RhRu$_{3}$Mo$_{2}$Si$_{2}$ (I4mm, No. 107); MS-PBEl (remark: doubtful: the cell and its end members may not have kept one structure); mixing energy relative to MoRu$_{2}$Si and MoRh$_{2}$Si in the P4/mmm structure -19.63 meV atom⁻¹
RhRuMoSi (I4/mmm, No. 139); DFT-LDA (remark: doubtful: it includes the strain energy of another functional's geometry); mixing energy relative to MoRu$_{2}$Si and MoRh$_{2}$Si in the P4/mmm structure -28.68 meV atom⁻¹